Computed values

[DFT (LDA)] Al4TeSeS2, 2D sheet: orientationally averaged effective hole mass (harmonic average) = 0.231 m0